Calculated properties

Crystal & Method & Valence band offset Ev(NaH) − Ev(Ag2SiS3) [eV] & Conduction band offset Ec(NaH) − Ec(Ag2SiS3) [eV] \\
\hline
film of Fm-3m NaH (100) on P21/c Ag2SiS3 (001) & r²SCAN+rVV10 with HSE06 band edges & 0.143 & 2.53 \\